With r2SCAN molecular dynamics, we obtain for a recoiling N atom in GaN in P63mc (wurtzite structure, bonded to 4 Ga, 192-atom cell at 0 K, kicked about 3° off [11-20], 38° from pointing at a bonded neighbour, on a line that passes 0.2 Å from the N atom 3.2 Å ahead, one trajectory after a recoil of 15.7 eV) a kinetic energy of the struck atom (at 26.91 fs) of 2.44 eV, a kinetic energy of the struck atom (at 38.41 fs) of 1.29 eV, a kinetic energy of the struck atom (at 59.07 fs) of 0.02 eV, a kinetic energy of the struck atom (at 88.78 fs) of 0.45 eV, a kinetic energy of the struck atom (at 130.89 fs) of 0.70 eV and a kinetic energy of the struck atom (at 195.81 fs) of 0.16 eV. With HSE06 on r2SCAN geometries, we obtain for an H atom (no metal; nearest O at 2.59 and 3.43 Å; H at 0.747 Å) at an O vacancy with two H 3.0 Å away (charge +1; as H2; the missing O was bonded to 1 Ga and 2 Zn; the metals nearest to the vacant site are Ga at 1.8 Å, Zn at 2.6 Å, Zn at 2.8 Å, In at 3.1 Å and Ga at 3.7 Å) in low-density amorphous structure of InGaZnO4 at 4.75 grams per cubic centimetre (remark: not checked against measurements; a learned potential made the glass; the structure isn't a minimum in HSE06; this form is never the stable one in HSE06) an isotropic ¹H hyperfine coupling of 3.2 MHz, a principal ¹H hyperfine value (smallest in size) of 1.7 MHz, a principal ¹H hyperfine value (middle in size) of 2.2 MHz and a principal ¹H hyperfine value (largest in size) of 5.6 MHz. Calculations on the B_C-As_Si complex in 4H-carborundum in P63mc (4H polytype, charge +1, spin 1/2, on the quasi-cubic site of C and the quasi-cubic site of Si, about C1 symmetry, nucleus: Si with 4 C at 1.88 to 1.90 Å, 4.75 Å from the atom with the most spin) with HSE (remark: probably depends on the cell's size) yield a net spin on the atom (in its Voronoi cell) of 0.011 electrons, a net s spin on the atom (in its PAW sphere) of -0.001 electrons, a net p spin on the atom (in its PAW sphere) of 0.007 electrons and a net d spin on the atom (in its PAW sphere) of 0.006 electrons. Calculations on HF2⁻-induced splitting of ScCl2(H2O)-NHSc(OH)2(H2O) (ScN model cluster) at its Sc–N bond under aqueous conditions (3 further explicit waters, etchant at 1 mol/L, a path on which the metal first binds the new group) with ωB97M-V/SMD//B3LYP-D4 (remark: this method missed its lab check; no saddle was found, so a constrained structure stands in for it; includes the metal's uptake of water; the metal may hold too few waters; forms with a further bridge, which can be much lower, were left out) yield an electronic energy of the third transition state relative to the separated reactants (Sc-N breaks and H transfer) of -190.1 kJ/mol. Calculations on monolayer SiSe in the SnS structure (uniform polarization reversal at fixed lattice) with r²SCAN (remark: not checked against measurements; the gap closes away from the polar form, so it's sensitive to the k-mesh) yield a switching barrier of 794.72 meV per 4-atom cell. Calculations on a Ga atom (bonded to 4 O; to 5 O without the defect; 2.58 Å from the defect) at interstitial H (charge -1; as H on metal; nearest metals Ga at 1.5 Å, Ga at 2.6 Å, Ga at 2.7 Å, In at 2.8 Å and Ga at 3.1 Å) in In-Ga-O in the amorphous phase (In:Ga at. ratio 1:5) with r²SCAN (remark: such values missed their lab check; a learned potential made the glass; usually not the lowest form at this charge; includes a lasting rearrangement of the glass) yield a quadrupole coupling C_Q of ⁷¹Ga of -14.3 MHz and a field-gradient asymmetry η of 0.77. With r2SCAN ΔSCF on r2SCAN+rVV10 geometries, we obtain for a C atom (bonded to 3 H and N; one of 6 alike) of intact adsorbed HfCp(NMe2)3 on bare Pt(111) (coverage 0.94 per nm²) (remark: not checked against measurements) a core-level C 1s binding-energy shift (relative to C bonded to 3 H and N in gaseous HfCp(NMe2)3, after adding the adsorbate-free surface's work function) of 0.23 eV, an initial-state part of the C 1s shift (relative to C bonded to 3 H and N in gaseous HfCp(NMe2)3, after adding the adsorbate-free surface's work function) of 2.53 eV and a final-state (screening) part of the C 1s shift (relative to C bonded to 3 H and N in gaseous HfCp(NMe2)3, after adding the adsorbate-free surface's work function) of -2.30 eV. Calculations on layered hexagonal (held flat) GaN with Cr on 25% of the cation sites (stress-free, one quasi-random Ga36Cr12N48 cell) with DFT-LDA (remark: not checked against measurements; an electronic state is unsure) yield a lattice constant a of 3.331 Å and a lattice constant c of 4.415 Å. Calculations on Sn on Sb's site in orthorhombic Sb2Se3 in Pnma (on the 4c site with 5 Se neighbours at a mean 2.84 Å) with DD-RSH-CAM (remark: this method missed its lab check) yield a highest stable charge of 1 e and a lowest stable charge of -1 e. Calculations on the gas-phase formation of SiF2I2 and HF from SiF3I and HI by protonolysis with PBE0-D3(BJ)//ωB97X-D3(BJ) (remark: the same calculation in ωB97M-V missed its lab check on activation energies) yield an activation enthalpy at 298 K (from separated reactants, singlet path) of 159.5 kJ/mol. Calculations on a Ga atom (bonded to 4 O; 2.41 Å from the defect) at an O vacancy (charge +2; the missing O was bonded to 1 In and 2 Ga; nearest metals Ga at 2.4 Å, In at 2.5 Å, Ga at 2.5 Å, In at 3.1 Å and Ga at 3.6 Å) in In-Ga-O in the amorphous phase (In:Ga at. ratio 1:2) with LAK on r2SCAN geometries (remark: such values missed their lab check; a learned potential made the glass; includes a lasting rearrangement of the glass) yield a quadrupole coupling C_Q of ⁷¹Ga of 24.3 MHz. Calculations on one N atom on free-standing graphene with a six-atom hole (one ring) whose 6 rim atoms each carry one H with r2SCAN+rVV10 (remark: r2SCAN+rVV10 missed the one such barrier measured; bonds of the sheet break open) yield a barrier to pass through the sheet from where it lands of 0.89 eV, an energy relative to the free atom (at the transition state for passing through) of -0.48 eV, an energy relative to ½ N2 (at the transition state for passing through) of 4.29 eV and an energy relative to an adatom on the pristine sheet (at the transition state for passing through) of -0.03 eV.